compound; case; functional; remark; result
Bi-doped Σ11 (113)[1-10] symmetric tilt grain boundary in fcc Cu; Cu substitutional site, 1.2 Å off the boundary plane, 1 solute/0.85 nm²; DFT (r2SCAN); this method missed its lab check; segregation energy from a substitutional site in bulk Cu (negative if bound) -0.45 eV
Cl at the coincidence interface of Cu(111) with cubic (3C) SiC(111) terminated by Si; solute replacing the most compressed Cu atom, one per 0.72 nm², 13:9 surface-cell coincidence, 13.9° rotation, strain on SiC -1.4% and -1.4%; DFT (r2SCAN); "not checked against measurements; an idealized interface, with no sites tried inside the SiC"; segregation energy from a substitutional site in bulk Cu (negative if bound) -0.08 eV
phosphorus at the commensurate interface between Cu(111) and the Ta-terminated (0001) surface of trigonal Ta₂N; interfacial solute density of one atom per 0.72 nm², 13:9 surface cells in coincidence at 13.9°, Ta₂N side strained by -1.2% and -1.2%; DFT (r2SCAN); "not checked against measurements; an idealized interface, with no sites tried inside the Ta2N"; segregation energy from a substitutional site in bulk Cu (negative if bound) (most stable site) -0.91 eV
Cl at the coincidence interface of Cu(111) with N-terminated wurtzite AlN(000-1); substituting on the most open Cu site, one solute atom per 0.72 nm², matched at 13:9 surface cells, rotated by 13.9°, AlN strained by -2.2% and -2.2%; DFT (r2SCAN); "not checked against measurements; an idealized interface, with no sites tried inside the AlN"; segregation energy from a substitutional site in bulk Cu (negative if bound) -1.12 eV
Mg at the Cu/α-Al₂O₃ coincidence phase boundary, (111) plane of Cu against the Al-terminated (0001) plane of α-Al₂O₃; interfacial solute density of one atom per 0.72 nm², 13:4 surface cells in coincidence at 13.9°, Al₂O₃ side strained by -4.2% and -4.2%; DFT-PBEsol; "not checked against measurements; an idealized interface, with no sites tried inside the Al2O3; the cell's two interfaces act on each other across the thin layer"; segregation energy from a substitutional site in bulk Cu (negative if bound) (most stable site) -2.12 eV
Co at the coincidence interface of Cu(111) with Ta-terminated rock-salt TaN(111); substituting on the most compressed Cu site, one solute atom per 0.72 nm², matched at 13:9 surface cells, rotated by 13.9°, TaN strained by -2.3% and -2.3%; DFT (r2SCAN); "not checked against measurements; an idealized interface, with no sites tried inside the TaN; the partner has distorted"; segregation energy from a substitutional site in bulk Cu (negative if bound) -0.01 eV
interfacial V in the Cu(111)/Si₃N₄(0001) coincidence interface (beta polymorph of Si₃N₄); interfacial solute density of one atom per 0.50 nm², 9:1 surface cells in coincidence at 0°, Si₃N₄ side strained by -0.3% and -0.3%; DFT-PBEsol; "not checked against measurements; an idealized interface, with no sites tried inside the Si3N4"; segregation energy from a substitutional site in bulk Cu (negative if bound) (most stable site) -0.68 eV
In segregant at the Ti-terminated Cu(111)/TiN(111) coincidence interface; interfacial solute density of one atom per 0.66 nm², 4:3 surface cells in coincidence at 30°, TiN side strained by -2.4% and -2.4%; DFT-PBEsol; "not checked against measurements; an idealized interface, with no sites tried inside the TiN"; segregation energy from a substitutional site in bulk Cu (negative if bound) (most stable site) -0.18 eV
Au at the coincidence interface of Cu(111) with Ru(0001); one solute atom per 0.72 nm², matched at 13:12 surface cells, rotated by 16.1°, Ru strained by -2.7% and -2.7%; RPBE; "not checked against measurements; an idealized interface, with no sites tried inside the Ru"; segregation energy from a substitutional site in bulk Cu (negative if bound) (most stable site) -0.08 eV
W at the coincidence interface of Cu(111) with bcc Ta(110); one solute atom per 0.78 nm², with Ta strained 3.1% and -2.7% to fit a 14:10 surface-cell match at 10.2° rotation; DFT (r2SCAN); "not checked against measurements; an idealized interface, with no sites tried inside the Ta"; segregation energy from a substitutional site in bulk Cu (negative if bound) (most stable site) -1.20 eV
Ru segregant at the O-terminated Cu(111)/SiO₂(0001) coincidence interface (SiO₂ as α-quartz); interfacial solute density of one atom per 0.66 nm², 4:1 surface cells in coincidence at 0°, SiO₂ side strained by 2.8% and 2.8%; DFT (r2SCAN); "not checked against measurements; an idealized interface, with no sites tried inside the SiO2"; segregation energy from a substitutional site in bulk Cu (negative if bound) (most stable site) -0.10 eV